| formula | symmetry | method | remark | result |
|---|---|---|---|---|
| FeCo6Al5(100) surface | Cmmm | RPBE | on (100), next to Al, Co and Fe | barrier to splitting gaseous N2 in RPBE 1.43 eV; transition-state energy for splitting N2 in RPBE 1.434 eV |
| ZrMoSi(101) surface | Pnma | RPBE | on (101), with the saddle 0.42 eV below the gas | barrier to splitting gaseous N2 in RPBE 0.00 eV |